TiN(100) (clean surface), reaction CoCp2 → C10H9Co* + H* (by C-H scission, with the H going to the surface's N; CoCp2 = bis(cyclopentadienyl)cobalt), simulation cell cross-section 1.16 nm²
functional: rev-vdW-DF2//r2SCAN+rVV10
remark: not checked against measurements
reaction energy with the products still adsorbed, referenced to the separated reactants: 0.13 eV

a-HfO₂ with a surface OH coverage of 6.7 per nm², tetrakis(dimethylamido)hafnium adsorbed on a full inhibitor layer of FC6H4NH2 (bound by FC6H4NH2 + OH* → C6H5NF* + H2O; 3.3 per nm²), simulation cell cross-section 1.19 nm²
functional: HSE06-D3(BJ)//r2SCAN+rVV10
remark: not checked against measurements; one patch of a glass that a learned potential made
energy change on adsorption of the intact molecule (negative if bound): -0.85 eV